Calculated properties

Within rev-vdW-DF2, Cs2ZrBr5I (space group I4mm) (+0.8% biaxial strain in the (100) plane) is found to have a strain-induced change in total energy of 0.408 meV/atom and a direction-averaged in-plane stress σip (positive for tension) of 0.212 GPa.